Calculated properties

- hcp-Ru STGB (20-21)[1-210] with C solute, one segregated atom for every 0.72 nm² of boundary: DFT-PBEsol (remark: the same calculation in r2SCAN missed its lab check) energy change on moving the solute from an interstitial site in bulk Ru to the most stable segregation site -1.34 eV